Computed values

DFT-r2SCAN run on V₂MnRu₃ (P4/mmm, #123) (remark: not the ground state) finished: density of electronic states g(E) within roughly 0.2 eV on either side of the Fermi level = 0.593 states/eV per atom, spin polarization near the Fermi level = 21.65 %, shear modulus (VRH average) = 109.2 GPa, aggregate Young's modulus Y (VRH) = 281.2 GPa, elastic constant C11 = 385.4 GPa, elastic constant C12 = 179.9 GPa
DFT (LDA) run on RuRh₂Pt (P4mm, #99), (110) slab, film thickness 3.8 Å finished: density of electronic states g(E) within roughly 0.2 eV on either side of the Fermi level = 1.918 states/eV per atom
DFT-PBEsol run on AuCu₅Sn₆ (P3̄1m, #162), (112̄0) slab, film thickness 10.8 Å finished: density of electronic states g(E) within roughly 0.2 eV on either side of the Fermi level = 0.414 states/eV per atom
DFT-HSE06 run on YScCu (I4mm, #107), (110) slab, film thickness 9.4 Å finished: density of electronic states g(E) within roughly 0.2 eV on either side of the Fermi level = 0.815 states/eV per atom
DFT-PBEsol run on AgCuAu₂Sn₂ (Immm, #71), (100) slab, film thickness 7.9 Å (remark: doubtful) finished: density of electronic states g(E) within roughly 0.2 eV on either side of the Fermi level = 0.280 states/eV per atom
HSE03 run on Ti₄Ru (R3̄m, #166), (101̄0) slab, film thickness 5.1 Å finished: density of electronic states g(E) within roughly 0.2 eV on either side of the Fermi level = 0.923 states/eV per atom
DFT-r2SCAN run on Sr₃InO (P6₃/mmc, #194), (112̄0) slab, film thickness 10.9 Å finished: density of electronic states g(E) within roughly 0.2 eV on either side of the Fermi level = 0.784 states/eV per atom
DFT-PBEsol run on Sr2AuIn3 (Cm), (010) surface, 9.7 Å film finished: density of electronic states g(E) within roughly 0.2 eV on either side of the Fermi level = 0.602 states/eV per atom